Simulation summary

According to HSE06 (partly with r2SCAN force constants) + T-matrix and Boltzmann transport, As(In) in cubic indium monophosphide [#216] (charge +1, 1 unpaired electron, no free-carrier scattering, 1e20 defects/cm³) (remark: the same calculation in r2SCAN missed its lab check on dopants that give free carriers; the defect's scattering is probably a little low; leaves out scattering by the defect's spin or reorientation; from a small supercell, whose images affect the defect strongly) has a mean phonon-defect scattering rate from the force-constant change alone (0.5 THz) of 0.25 ns⁻¹, a mean phonon-defect scattering rate from the force-constant change alone (1 THz) of 6.7 ns⁻¹, a mean phonon-defect scattering rate from the force-constant change alone (1.5 THz) of 67 ns⁻¹, a mean phonon-defect scattering rate from the force-constant change alone (2 THz) of 46 ns⁻¹ and a mean phonon-defect scattering rate from the force-constant change alone (3 THz) of 31 ns⁻¹.
At the DD-r2SCAN level, Hf(Ga)–Oᵢ in monoclinic gallium sesquioxide (in its lowest form at each charge) (remark: not checked against measurements) shows a relaxation volume (charge -1, Fermi level at the valence band top) of 18.0 Å³, a relaxation volume (charge -1, Fermi level at the conduction band bottom) of 10.8 Å³, a slope of the formation energy with tensile biaxial strain in the (001) plane (charge -1, Fermi level at the valence band top) of -328 meV/% and a slope of the formation energy with tensile strain under uniaxial stress along [100] (charge -1, Fermi level at the valence band top) of -54 meV/%.
According to G0W0@ωB97X-D3(BJ)//ωB97X-D3(BJ), gaseous GaMe2(OEt) (name: ethoxodimethylgallium) has a binding energy of occupied level 1 (counted from the highest, with levels of like energy grouped) of 9.9 eV.
According to harmonic transition-state theory on rev-vdW-DF2, the reaction ScCp2* → Sc(Cp)* + (Cp)* on Sc/Si-terminated ScSi(010) (axes c < a < b) (remark: this method missed its lab check on barriers; DFT didn't follow the whole path) has a log10 of the forward rate constant in s⁻¹ (200 °C) of 0.8, a log10 of the forward rate constant in s⁻¹ (300 °C) of 3.1, a log10 of the forward rate constant in s⁻¹ (400 °C) of 4.8 and a log10 of the backward rate constant in s⁻¹ (300 °C, per site at unit coverages) of 9.8.
According to r2SCAN, ZrO₂:Lu (Pca2₁, 6.25% cation-site substitution, 1.56% of O sites vacant for charge balance) ((001) film at -2% biaxial strain, one quasi-random Zr30Lu2O63 cell, uniform polarization reversal with oxygen crossing the cation planes, through Pbcm) (remark: the same calculation in r2SCAN+rVV10 missed its lab check; real films switch at far lower fields) has an intrinsic coercive field from the path's steepest slope (forward) of 18.2 MV/cm and an intrinsic coercive field from the path's steepest slope (backward) of 16.9 MV/cm.
According to harmonic transition-state theory on RPBE//rev-vdW-DF2, the reaction Rh(EtCp)* + H* → Rh* + EtCpH* on Rh(211) (EtCpH: 1-ethylcyclopentadiene) (remark: an adsorbate's ring lies on the surface, and has nearly left its metal; the saddle is only one stage's, and another may be higher; DFT didn't follow the whole path; the saddle is mainly another motion than the bond's breaking) has a log10 of the forward rate constant in s⁻¹ (200 °C, per site at unit coverages) of -0.7, a log10 of the forward rate constant in s⁻¹ (300 °C, per site at unit coverages) of 1.5 and a log10 of the forward rate constant in s⁻¹ (400 °C, per site at unit coverages) of 3.1.
At the HSE06 on r2SCAN geometries level, interstitial Li at the As core of the 30° Shockley partial in GaAs [F-43m] (Burgers vector 1/6⟨112⟩, line along ⟨110⟩, glide plane (111), core structure: glide set, with its core atoms paired along the line, one defect per 16.0 Å of line) (remark: the same calculation in r2SCAN missed its lab check in Si; includes the potential of a charged line, which depends on the cell) shows a binding energy to the dislocation (positive if they attract, Fermi level 0.12 eV above the valence band) of -0.05 eV and a binding energy to the dislocation (positive if they attract, Fermi level 0.93 eV above the valence band) of 0.95 eV.
According to TASK on r2SCAN geometries, InGaZnO₄:Te (R3m, 11.1% substitution on the Ga site, [Te] = 1.4×10²¹ cm⁻³) (crystal with Ga and Zn in separate layers, periodic array of neutral dopants, at the undoped r2SCAN lattice, site symmetry m, no spin-orbit coupling) (remark: not checked against measurements; another form is close in energy, and other methods may prefer it) has a mean energy of the minority-spin Te p level in the conduction band (above the valence band edge) of 2.96 eV, a bottom of the minority-spin Te p level in the conduction band (above the valence band edge) of 2.91 eV, a top of the minority-spin Te p level in the conduction band (above the valence band edge) of 2.99 eV, a filling of the minority-spin Te p level in the conduction band of 0.0 % and a share on Te of the minority-spin Te p level in the conduction band of 54 %.
According to ωB97X-D3(BJ), the reactant complex of the gas-phase ligand exchange BBr2CH3 + Al(CH3)3 → BBr(CH3)2 + Al(CH3)2Br (singlet) has a B-Al Mayer bond order (additional bond between the two reactants) of 0.26 and a total Hirshfeld charge on the first reactant's atoms of -0.22 e.
According to r2SCAN molecular dynamics, one impact of a neutral 5 eV H atom on freestanding monolayer h-BN (incident along the normal, on a line that passes 0.71 Å from B at the top and 0.73 Å from N at the top, slab at 0 K, depths below the host's highest atom, negative above it) (remark: one trajectory, not a mean) has a gain in potential energy (at 0.3 fs) of -0.04 eV, a gain in potential energy (at 2.3 fs) of 0.01 eV, a gain in potential energy (at 4.4 fs) of 0.45 eV, a gain in potential energy (at 6.7 fs) of 2.23 eV, a gain in potential energy (at 8.5 fs) of 4.53 eV and a gain in potential energy (at 11.5 fs) of 1.62 eV.
At the harmonic transition-state theory on optB88-vdW//rev-vdW-DF2 level, the reaction SiH3N(CH3)2* → N(CH3)2* + SiH3* on Co/Si-terminated CoSi(100) precovered with 1.9 (Cp) per nm² (1.56 nm² cell) (remark: the same calculation in rev-vdW-DF2 missed its lab check on clean surfaces' barriers; it may split as it lands; may be too fast, as any rise to the separated fragments isn't counted) shows a log10 of the forward rate constant in s⁻¹ (200 °C) of 2.0, a log10 of the forward rate constant in s⁻¹ (300 °C) of 4.0 and a log10 of the forward rate constant in s⁻¹ (400 °C) of 5.4.
According to G0W0@ωB97X-D3(BJ)//ωB97X-D3(BJ), gaseous MoCp2F (name: bis(cyclopentadienyl)fluoromolybdenum) (remark: not checked against measurements) has a binding energy of occupied level 19 (counted from the highest, with levels of like energy grouped) of 17.7 eV, a binding energy of occupied level 20 (counted from the highest, with levels of like energy grouped) of 18.1 eV, a binding energy of occupied level 21 (counted from the highest, with levels of like energy grouped) of 18.4 eV, a binding energy of occupied level 22 (counted from the highest, with levels of like energy grouped) of 22.8 eV, a binding energy of occupied level 23 (counted from the highest, with levels of like energy grouped) of 27.1 eV and a binding energy of occupied level 24 (counted from the highest, with levels of like energy grouped) of 32.7 eV.
At the RPBE//r2SCAN+rVV10 level, the etch step (*O)2(*SiCl)SiCl + Cl(g) → (*O)2SiCl2 + *SiCl• (Cl• breaking the Si-Si dimer bond; O inserted in two of its back bonds) on Si(100)-(2×1), with one Cl on each dimer atom (1.18 nm² cell) (remark: not checked against measurements; its electronic state is in doubt; without the halogen atom's spin-orbit coupling) shows a reaction energy (from the separated reactants to the product) of -1.32 eV.
At the LAK on r2SCAN geometries level, an O atom (bonded to 1 In and 3 Zn; 2.75 Å from the defect) at an O vacancy (charge 0; the missing O was bonded to 1 Ga and 3 Zn; nearest metals Ga at 1.6 Å, Zn at 1.6 Å, Zn at 2.1 Å, Zn at 2.4 Å and Ga at 3.4 Å) in amorphous In-Ga-Zn-O (In:Ga:Zn = 1:3:6) (remark: such values missed their lab check; a learned potential made the glass) shows a quadrupole coupling C_Q of ¹⁷O of 2.60 MHz.
At the HSE06 level, an O vacancy beside 2 Y dopants that replace 2 Hf near the m-HfO₂(001)/amorphous SiO₂ interface (0.2 Å into the monoclinic HfO2 from interface 1) (remark: one site in one model; the defect moves or rebonds away from this site; a hybrid's energy for a metal is a doubtful reference; not checked against measurements) shows a passivation reaction energy (negative if exothermic) exchanging atoms with hcp Y and hcp Hf (Fermi level at mid-gap of monoclinic HfO2) of 0.89 eV.
According to r2SCAN+rVV10, a gain peak (mostly the O-H stretch of hydrogen-bonded OH bonded to Al and In) in the infrared difference spectrum (after less before, reacting groups only, field normal to the surface, 20 cm-1 line width) of the step O-AlCl2* + H2O → O-AlCl(OH)* + HCl (earlier: AlCl3 monomer binds at O-H and loses Cl as HCl) on amorphous InGaZnO₄ surface carrying 6.9 × 10¹⁴ OH/cm² (1.2 nm² cell) (remark: not checked against measurements; one small patch, and a learned potential made the glass; noisy force constants; the product may have lower forms) has an infrared intensity gained (per cell, as that of one line of the same height) of 110 km/mol.
At the r2SCAN + T-matrix and Boltzmann transport level, Pt(Zn) in wurtzite zinc monoxide [#186] (charge -1, 1 unpaired electron, Pt relaxed off the site, no free-carrier scattering, 1e20 defects/cm³) (remark: this method missed its lab check on dopants that give free carriers; leaves out scattering by the defect's spin or reorientation; the longest shear waves are probably too slow) shows a mean phonon-defect scattering rate from the mass change alone (0.5 THz) of 0.053 ns⁻¹ and a mean phonon-defect scattering rate from the mass change alone (1 THz) of 1.0 ns⁻¹.
According to rev-vdW-DF2, a 5-atom Sn cluster on 4H-SiC(0001), with one H on each top Si atom (lowest form found, unreacted with the surface) (remark: the same calculation in r2SCAN+rVV10 missed its lab check; the program warned about an electronic state) has a binding energy per atom against free atoms (positive if bound) of 2.57 eV.
At the DD-PBE0 level, interstitial H in amorphous In-Sn-Zn oxide (In:Sn:Zn = 4:1:1) (150-atom sample no. 4, Fermi level at the conduction band minimum, against ½H2) (remark: a learned potential made the glass; not checked against measurements) shows a formation energy at the most stable site (charge +1) of -1.14 eV and a formation energy at the most stable site (charge -1, counting only the hydride at -1) of 1.00 eV.
According to r2SCAN, a Ga atom (with a share of the trapped electrons; neighbours O at 1.92, 1.92 and 1.92 Å; H at 1.83 Å; nearest metal Ga at 2.45 Å; 1.28 Å from the defect) at an O vacancy holding one H (charge -1; as H on metal; the missing O was bonded to 1 In and 2 Ga; nearest metals Ga at 1.3 Å, Ga at 1.8 Å, In at 2.4 Å, Ga at 3.1 Å and Ga at 3.6 Å) in amorphous In-Ga oxide (In:Ga = 1:5) (remark: such values missed their lab check; a learned potential made the glass; the structure isn't a minimum in HSE06; it may ionize in a larger cell; metals trap two of the electrons, and in HSE06 such forms are almost never as stable as charge +1; the sign means little, as η is near 1) has a quadrupole coupling C_Q of ⁷¹Ga of 13.4 MHz and a field-gradient asymmetry η of 0.99.
At the HSE06 level, an O vacancy near the interface of HfO2 on GaN(0001) (3.3 Å into the amorphous HfO2 from interface 1, the Ga face, (0001), of GaN against HfO2, at a site bonded to 4 Hf) (remark: one site in one model; shallow levels aren't counted; the defect moves or rebonds away from this site; a lower structure may be missing) shows a stable charge across the gap of GaN of 2 e.
At the ωB97M-V/SMD//B3LYP-D4 level, the aqueous cleavage of the Si-B bond of SiF3-BH3⁻ (a cluster model of boron-doped silicon) by water (3 further explicit waters, in pure water, associative path) (remark: this method missed its lab check) shows a Gibbs energy of the reactant complex relative to the separated reactants (25 °C) of 25.5 kJ/mol, a Gibbs energy of the first transition state relative to the separated reactants (Si-O forms and 2 H transfers, 25 °C) of 121.6 kJ/mol, a Gibbs energy of the first intermediate relative to the separated reactants (adduct, 25 °C) of 100.4 kJ/mol, a Gibbs energy of the second transition state relative to the separated reactants (H transfer, 25 °C) of 141.1 kJ/mol, a Gibbs energy of the second intermediate relative to the separated reactants (adduct, 25 °C) of 4.8 kJ/mol and a Gibbs energy of the third transition state relative to the separated reactants (Si-B breaks, 25 °C) of 23.6 kJ/mol.
According to r2SCAN, In-site-doped InP (F-43m) with 6.1×10²⁰ Hf atoms per cm³ (3.12% of that sublattice) (periodic array of neutral dopants, at the undoped r2SCAN+rVV10 lattice) (remark: the same calculation in HSE06 missed its lab check; dopant states pin the Fermi level, so the carrier count is an estimate) has a change from spin-orbit coupling in the optical effective mass (undoped host with as many electrons in rigid bands) of 0.0 %.
At the ωB97M-V/C-PCM//B3LYP-D4 level, the aqueous cleavage of the Ge-Si bond of Ge(OH)-Si at a corner of a ten-atom cage cut from silicon and capped with H, as on a (111) face, with Si elsewhere (a cluster model of SiGe) by HF (3 further explicit waters, etchant at 1 mol/L, direct path with no adduct) (remark: this method missed its lab check; ωB97M-V's barriers for Ge and SiGe are far above those from measured etch rates) shows a Gibbs energy barrier at 25 °C (largest rise from the reactants or any minimum reached first) of 160.2 kJ/mol and a log10 of the Eyring rate per bond in s⁻¹ (25 °C, 1 mol/L of etchant) of -15.3.
At the r2SCAN+rVV10 level, a freestanding anatase (I41/amd) TiO₂ (101) slab with 6 cation layers (2×1 cell, bare, doped with 1 La for Ti and 1 interstitial H per 39 Å² cell, dopants in the outermost cation layer) (remark: not checked against measurements; the k-mesh can miss a band edge) shows an ionisation energy (face near the dopants) of 5.39 eV, an ionisation energy (far face) of 7.68 eV, an electron affinity (face near the dopants) of 2.78 eV, an electron affinity (far face) of 5.07 eV and a computed band gap (counting any surface states) of 2.61 eV.
According to r2SCAN+rVV10//rev-vdW-DF2, AlH(CH₃)₂ adsorbed on the Cl-precovered (6.6 nm⁻²), Al/Co-terminated CoAl(110) surface (0.91 nm² cell) (remark: the same calculation in rev-vdW-DF2 missed its lab check on clean surfaces; the slab's lower magnetic state isn't used) has an adsorption energy (negative if bound) of -2.26 eV.
At the PBEsol on rescaled r2SCAN geometries level, an extra B atom in amorphous Ta4N5 (mean over cells, without zero-point energy) (remark: not checked against measurements; a most stable site has a host atom moved to another place, and a lower one may have been missed; a learned potential made the glass) shows a solution energy at the most stable site (per atom, from α-rhombohedral B) of -0.80 eV.
According to ωB97M-V/SMD//B3LYP-D4, the cleavage of the W–O bond by aqueous HF₂⁻ in the WO₂(OH)-OWO₂OH cluster model of WO₃ (3 further explicit waters, etchant at 1 mol/L, a path on which the metal first binds the new group) (remark: this method missed its lab check; includes the metal's uptake of water; the metal may hold too few waters; forms with a further bridge, which can be much lower, were left out) has a Gibbs energy of the product complex relative to the separated reactants (25 °C) of -82.8 kJ/mol.
At the r2SCAN level, an H atom (neighbours Zn at 1.63 Å (which has 3 O), Zn at 1.77 Å (4 O); nearest O at 2.71 and 2.71 Å) at an O vacancy holding one H (charge 0; as H on metal; the missing O was bonded to 2 In and 2 Zn; nearest metals Zn at 2.0 Å, In at 2.1 Å, In at 2.1 Å, Zn at 3.2 Å and Zn at 3.5 Å) in amorphous In-Ga-Zn-O (In:Ga:Zn = 5:1:3) (remark: not checked against measurements; a learned potential made the glass; it may ionize in a larger cell; this form is never the stable one in HSE06) shows an isotropic ¹H hyperfine coupling of 65.9 MHz, a principal ¹H hyperfine value (smallest in size) of 63.7 MHz, a principal ¹H hyperfine value (middle in size) of 64.2 MHz and a principal ¹H hyperfine value (largest in size) of 70.0 MHz.
According to LAK on r2SCAN geometries, an O vacancy with one H 2.5 Å away (charge 0; as H on metal; the missing O was bonded to 2 Ga and 1 Zn; the metals nearest to the vacant site are Ga at 1.7 Å, Ga at 1.8 Å, Zn at 2.4 Å, Ga at 2.9 Å and Ga at 3.1 Å) in amorphous gallium-zinc oxide (5:1 Ga:Zn) (remark: not checked against measurements; a learned potential made the glass; this form is never the stable one in HSE06) has a standard deviation of the whole ESR pattern from In, Ga and H hyperfine splittings of 50.1 mT, a standard deviation of the whole ESR pattern from In, Ga and H hyperfine splittings (without the nucleus that adds most) of 20.0 mT and a participation ratio of the spin (as a share of a cell of about 170 atoms) of 0.045.
At the HSE06 level, Hf(Al)–V(Al) in θ-aluminum(III) oxide [#12] (charge -1, spin 1/2, on the Al site with 4 O at a mean 1.77 Å and the Al site with 6 O at a mean 1.93 Å, about Cs symmetry, nucleus: O with 4 Al at 1.80 to 2.07 Å, 2.62 Å from the atom with the most spin, mean of 2 alike) shows a net p spin on the atom (in its PAW sphere) of 0.027 electrons.
According to PBEsol on r2SCAN geometries, Be on Mo's site in Mo3Si [Pm-3n] (rich limits set by the pure elements or spontaneous vacancies, ignoring other compounds) (remark: not checked against measurements) has a solution energy (Mo-rich, Be from bulk Be) of 1.47 eV and a solution energy (Si-rich, Be from bulk Be) of 0.97 eV.